{"formula": "non-crystalline InGaZnO4", "case": "O atom (bonded to 3 In and 1 Zn; 2.98 Å from the defect) at interstitial H (charge -1; as H on metal; nearest metals In at 1.9 Å, In at 2.0 Å, Zn at 3.3 Å, Zn at 3.3 Å and Ga at 3.3 Å)", "xc": "r2SCAN meta-GGA", "remark": "not checked against measurements; a learned potential made the glass; usually not the lowest form at this charge; without the cell's charged background, about 0.2 eV higher per unit of positive charge; with the core hole its sign may differ", "initial-state O 1s binding-energy shift (relative to its element's mean in the defect-free film) [eV]": -0.17, "initial-state O 1s binding-energy shift (relative to the same atom without the defect) [eV]": -0.09}